Computed values

We ran DFT-HSE06 on cubic CaY$_{6}$Te$_{8}$ (Fm$\bar{3}$m, no. 225) and found that its theoretical band gap including spin-orbit coupling is 0.00 eV.
When LaSnBi2 (P4/mmm) is calculated with r2SCAN+rVV10, the theoretical band gap including spin-orbit coupling is 0.00 eV.
When Hf2MoC3 (P-3m1) is calculated with DFT-r2SCAN, the theoretical band gap including spin-orbit coupling is 0.00 eV.
We ran DFT-HSE06 on hexagonal BiSc$_{4}$N$_{3}$ (P6$_{3}$/mmc, no. 194) and found that its theoretical band gap including spin-orbit coupling is 0.00 eV.
We ran DFT-r2SCAN on tetragonal HfFe$_{2}$P$_{2}$ (I4/mmm, no. 139) and found that its theoretical band gap including spin-orbit coupling is 0.00 eV.
We ran DFT-r2SCAN on orthorhombic Nb$_{2}$RuIr$_{5}$ (Pbam, no. 55) and found that its theoretical band gap including spin-orbit coupling is 0.00 eV.
We ran DFT-r2SCAN on BaPu2O4 (Fd-3m) and found that its theoretical band gap including spin-orbit coupling is 0.00 eV.
We ran DFT-r2SCAN on tetragonal La$_{2}$Rh$_{3}$IrGe$_{4}$ (P$\bar{4}$m2, no. 115) and found that its theoretical band gap including spin-orbit coupling is 0.00 eV.
We ran DFT-HSE06 on monoclinic SrCa$_{3}$Mg$_{4}$Si$_{8}$O$_{24}$ (P2, no. 3) and found that its theoretical band gap including spin-orbit coupling is 6.96 eV.
When tetragonal Mg$_{30}$CoHfO$_{32}$ (P4/mmm, no. 123) is calculated with r2SCAN+U, the theoretical band gap including spin-orbit coupling is 0.16 eV.
When rhombohedral Sr$_{3}$SbO$_{6}$ (R$\bar{3}$, no. 148) is calculated with DFT-r2SCAN, the theoretical band gap including spin-orbit coupling is 0.00 eV.
When orthorhombic LaBi$_{3}$V$_{4}$O$_{16}$ (C222, no. 21) is calculated with DFT-HSE06, the theoretical band gap including spin-orbit coupling is 3.71 eV.